Calculated properties

[HSE] Nb₂WMo (P4/mmm) (remark: doubtful: it includes the strain energy of another functional's geometry): formation energy = -0.08 eV per atom
[SevenNet-l3i5 (machine-learned potential)] ZrTiF₆ (Fm-3m) (remark: not the ground state): formation energy = -3.40 eV per atom
[PET-OMAD-S+D3(BJ) (machine-learned potential)] SrLuAuSTe₂ (Cmcm): formation energy = -1.25 eV per atom
[RPA@r2SCAN] NaAlPH (P6₃mc): formation energy = -0.63 eV per atom